Calculated properties

RPBE at r²SCAN's lattice gives $\mathrm{H_{i}}$-$\mathrm{Y_{Al}}$ in wurtzite aluminum nitride in #186 (charge -1, Cs symmetry, local vibrational mode: the 2nd highest of 3) a harm. freq. of 1492 cm^-1.
collision-limit rate theory on r²SCAN-D4//ωB97X-D3(BJ) gives the ligand redistribution Ta(CH$_{3}$)$_{4}$Cl(g) + Al(CH$_{3}$)$_{3}$(g) → Ta(CH$_{3}$)$_{5}$(g) + Al(CH$_{3}$)$_{2}$Cl(g) (remark: not checked against measurements; no saddle was found, and the real rate may be far lower) an upper-bound log₁₀[k$_{∞}$(100 °C)/(cm³ molec⁻¹ s⁻¹)] of -11.7, an upper-bound log₁₀[k$_{∞}$(200 °C)/(cm³ molec⁻¹ s⁻¹)] of -11.1, an upper-bound log₁₀[k$_{∞}$(300 °C)/(cm³ molec⁻¹ s⁻¹)] of -10.7 and an upper-bound log₁₀[k$_{∞}$(400 °C)/(cm³ molec⁻¹ s⁻¹)] of -10.5.